DFT results

## LaY$_2$O$_4$ (Cmcm), -1.5% (001) biaxial strain
DFT (PBEsol) results
energy relative to the unstrained cell: 5.781 meV/atom
mean in-plane stress, positive in tension: -4.252 GPa

## SrPd4O8 (R-3m), +1.5% biaxial strain in the (0001) plane
r2SCAN meta-GGA results
energy relative to the unstrained cell: 4.667 meV/atom
mean in-plane stress, positive in tension: 3.181 GPa

## Ga$_3$AlTeSe$_3$ (P3m1), +1.5% (0001) biaxial strain
rev-vdW-DF2 results
energy relative to the unstrained cell: 3.319 meV/atom
mean in-plane stress, positive in tension: 1.370 GPa

## Ru3OsTe4Se4 (C2/m), +1.5% uniaxial strain along [100], other dimensions held
DFT (PBEsol) results
energy relative to the unstrained cell: 2.475 meV/atom
uniaxial stress, positive in tension: 2.649 GPa

## MAX-phase Zr$_2$InN, under biaxial strain of +1.6% in the (0001) plane, other dimensions fixed
SevenNet-0 (machine-learned potential) results
energy relative to the unstrained cell: 7.130 meV/atom
mean in-plane stress, positive in tension: 3.885 GPa

## SrNiMnGe$_2$ (I$\bar{4}$m2), -1% (110) biaxial strain
GAM results
remark: doubtful
energy relative to the unstrained cell: 1.894 meV/atom
mean in-plane stress, positive in tension: -1.239 GPa

## TaNb$_3$As$_2$P$_2$ (C2), +4.5% (001) biaxial strain
PET-OMat-S (machine-learned potential) results
energy relative to the unstrained cell: 72.69 meV/atom
mean in-plane stress, positive in tension: 13.78 GPa

## Sn2Ge2Si3 (R3m), -0.8% biaxial strain in the (0001) plane
DFT (PBEsol) results
energy relative to the unstrained cell: 1.592 meV/atom
mean in-plane stress, positive in tension: -1.237 GPa